Calculated properties

HfF$_4$(100) surface, reaction Hf* + 4 F* + 2 PEt3(g) → Hf vacancy + HfF4(PEt3)2(g) at a top Hf atom (originally bonded to 6 F), in-plane supercell area: 1.52 nm2; HSE06-D3(BJ)//r2SCAN+rVV10 (remark: not checked against measurements); net reaction energy per atom removed 1.31 eV
fluorinated beta-Ga$_2$O$_3$(010), 11.6 F/nm², reaction Ga* + 3 F* + 3 H(Me2amd)(g) → Ga vacancy + Ga(Me2amd)3(g) + 3 HF(g) (Me2amd = N,N'-dimethylacetamidinate) at a top Ga atom (originally bonded to 3 F and 2 O), in-plane supercell area: 1.37 nm2; rev-vdW-DF2//r2SCAN+rVV10 (remark: r2SCAN+rVV10 missed its lab check on which materials etch; the surface is metastable, as it has a lower form); net reaction energy per atom removed 4.09 eV